When GaAl4As2N3 (#5) is calculated with PET-OMAD-S (machine-learned potential), the bulk modulus is 125 GPa. We ran DFT (PBEsol) on PbSe (#194) and found that its bulk modulus is 52 GPa. Measurements on PbSe (Fm-3m) find a bulk modulus of 48.5 GPa. We ran DFT (PBEsol) on ordered La3SbSe1.5S0.5 (#5) and found that its bulk modulus is 70 GPa. We ran MACE-MPA-0 (machine-learned potential) on Na2YBiSe4 (#10) and found that its bulk modulus is 36 GPa. When TlAlNAs (#160) is calculated with r2SCAN meta-GGA, the bulk modulus is 57 GPa. We ran PET-OMat-S (machine-learned potential) on ordered Al0.5In0.5P0.5As0.25Sb0.25 (#1) and found that its bulk modulus is 58 GPa. When LaAuGa2 (#166) is calculated with HSE06 hybrid DFT, the bulk modulus is 79 GPa. When Nb2Ru3Co (#166) is calculated with DFT (PBEsol), the bulk modulus is 276 GPa. We ran DFT (PBEsol) on ordered ZnSn0.5Si0.5Sb1.5P0.5 (#1) and found that its bulk modulus is 57 GPa. When TaAs (I41md) is calculated with PET-OMAD-S (machine-learned potential), the bulk modulus is 179 GPa. When CsZnAgSe2 (#67) is calculated with DFT (PBEsol), the bulk modulus is 21 GPa. When Cs2SiCl5Br (#107) is calculated with PET-OMat-S+D3(BJ) (machine-learned potential), the bulk modulus is 13 GPa. When BaAl2AgGe (I4mm) is calculated with DFT (PBEsol), the bulk modulus is 63 GPa. We ran SevenNet-0+D3(BJ) (machine-learned potential) on PbCd3Se4 (#121) and found that its bulk modulus is 36 GPa. When RuCu2Al2 (P3m1) is calculated with DFT (PBEsol), the bulk modulus is 138 GPa. We ran DFT (PBEsol) on Hf2Ta3Rh (R-3m) and found that its bulk modulus is 187 GPa. We ran MACE-MPA-0 (machine-learned potential) on TiNbZn4 (F-43m) and found that its bulk modulus is 135 GPa. We ran MACE-MPA-0 (machine-learned potential) on TiZn2Sb (#119) and found that its bulk modulus is 103 GPa. We ran DFT (PBEsol) on ZnSiN2 (#166) and found that its bulk modulus is 251 GPa. We ran PET-OMat-S (machine-learned potential) on Ga4Sn (#12) (remark: doubtful: it relaxed to a cell whose proportions differ from the given one's by over 8%) and found that its bulk modulus is 42 GPa. When FeNiP (#129) is calculated with SevenNet-l3i5 (machine-learned potential), the bulk modulus is 190 GPa. When BaMoF6 (R-3) is calculated with PET-OMat-S (machine-learned potential) (remark: doubtful), the bulk modulus is 41 GPa. We ran DFT (PBEsol) on Cu6Zn2N (#123) and found that its bulk modulus is 142 GPa. We ran DFT (PBEsol) on ordered Mg3In0.5Al0.5 (#123) and found that its bulk modulus is 44 GPa.